Calculated properties

tetragonal InRbTe2 (No. 140), (3 0 1) facet | r2SCAN+rVV10 | surface energy σ 0.36 J/m2
orthorhombic GeNb2Mo2S8 (No. 44) | r2SCAN+rVV10 | ΔE_f -0.96 eV atom⁻¹
B1 magnesium oxide | r2SCAN+rVV10 | ΔE_f -3.05 eV atom⁻¹; vs measured: formation enthalpy -143.84 kcal/mol, or -3.1188 eV/atom (periclase)
tetragonal vanadium pentafluoride (No. 79) | r2SCAN+rVV10 | ρ_calc 3.15 g/cm³ | formation energy ΔE_cp relative to the most competing phases 27 meV per atom | cohesive energy 4.48 eV atom⁻¹
KBe4P3 (Cmcm) | r2SCAN | magnetic moment 0.00 Bohr magnetons per atom
Be4PaN4 (I4/m) | HSE06 | calculated energy gap 0.53 eV
Pm31MgN31S (I4mm) | r2SCAN | ρ_calc 7.76 g/cm³ | formation energy ΔE_cp relative to the most competing phases 23 meV per atom
hexagonal ZnV2TaC2 (No. 194) | r2SCAN | bulk elastic modulus 184 GPa